{"compound": "ordered Cd₀.₅Hg₀.₅Se₀.₅Te₀.₅", "space_group": "No. 26", "method": "BEEF-vdW", "remark": "doubtful: it includes the strain energy of another functional's geometry", "formation energy [eV/atom]": -0.26}
{"compound": "HfIrCoIn", "space_group": "No. 44", "method": "SevenNet-0 (machine-learned potential)", "volume [Å³/atom]": 16.5}
{"compound": "Mg₃Ga₂Al", "space_group": "No. 72", "method": "r2SCAN+SOC", "calculated band gap [eV]": 0.00}
{"compound": "ordered Hf₀.₅Ti₁.₅Pt₉In", "space_group": "No. 107", "method": "DFT-r2SCAN", "density [g/cm³]": 17.98, "mean distance to the nearest neighbour [Å]": 2.744, "lattice constant a [Å]": 5.612, "lattice constant c [Å]": 23.82, "mean distance from Ti to its 12 nearest neighbours [Å]": 2.775, "mean distance from Hf to its 12 nearest neighbours [Å]": 2.800}
{"compound": "CoAg₂Cu", "space_group": "No. 160", "method": "DFT-r2SCAN", "calculated band gap [eV]": 0.00}
{"compound": "Y₃NiIn₃Si₂", "space_group": "No. 157", "system": "point defect Siᵢ[0], 27-atom supercell", "method": "DFT-HSE06", "density of states within about 0.4 eV of the Fermi level [states/eV per atom]": 0.373}
{"compound": "Sr₂CuGa", "space_group": "No. 160", "system": "(11-20) surface plane, 4.3 Å thick film", "method": "DFT-HSE06", "density of states within about 0.2 eV of the Fermi level [states/eV per atom]": 0.836}
{"compound": "hcp Ru", "space_group": "P63/mmc", "method": "PBEsol+DMFT", "largest lasting moment of a d shell in the paramagnet [μB]": 0.084, "largest instantaneous moment of a d shell [μB]": 1.585, "mass enhancement of the quasiparticles": 1.186}